1. hcp Ru(10-10)/6.9 N atoms per nm²/hcp Ru(10-10) junction, layers listed bottom to top, close-packed directions aligned: r²SCAN (remark: an idealized interface) nitrogen net Bader charge per unit area -7.4 e/nm²
2. gas-phase dissociation Fe(CO)3(CNMe)⁺ → Fe(CO)3⁺ + CNMe, CNMe: methyl isocyanide: ωB97M-V//ωB97X-D3(BJ) (remark: not checked against measurements; far from the other functionals; a ground state's spin is unsure) energy of dissociation at 0 K 2.01 eV